Calculated properties

GaGeSe (R-3m) by an optimally tuned hybrid with spin-orbit coupling → calculated energy gap 1.14 eV
Sn2HgGe4SiAs2 (I-4m2) by DFT-r2SCAN → calculated energy gap 0.00 eV
Pb4SrSe5 (I4/mmm) by DFT-HSE06 → calculated energy gap 1.16 eV
HgBeTe2 (I-42d) by DFT-HSE06 → calculated energy gap 1.89 eV
BaSr2CaSnSeS4 (P1), start: r²SCAN by GW (G0W0 from r2SCAN) → calculated energy gap 2.74 eV
RaGeO3 (P63/mmc) by HSEsol → calculated energy gap 5.38 eV
GeP2 (germanium diphosphide) (P-3m1) by optB86b-vdW → calculated energy gap 0.00 eV
ThPbTeO6 (P2_12_12_1) by DFT-PBEsol → calculated energy gap 2.55 eV
Mg4ZnSe5 (R3m) by DFT-HSE06 → calculated energy gap 3.05 eV
Ge5P6 (P21/m) by DFT-HSE06 → calculated energy gap 1.03 eV
LiNbO3-type zinc metatitanate by r2SCANh → calculated energy gap 4.24 eV [measured: ZnTiO3 (R-3): band gap = 3.1 eV]
GeSi2 (R-3m) by DFT-HSE06 → calculated energy gap 1.05 eV
ZnMgTe2 (R3m) by r2SCAN+rVV10 → calculated energy gap 1.88 eV
PtSiS (P2_13) by r2SCANh → calculated energy gap 2.05 eV
Bi5Pd3Te (I4mm) by DFT-PBEsol → calculated energy gap 0.00 eV
SnCd5Li6Sb4 (I-4) by DFT-HSE06 → calculated energy gap 0.00 eV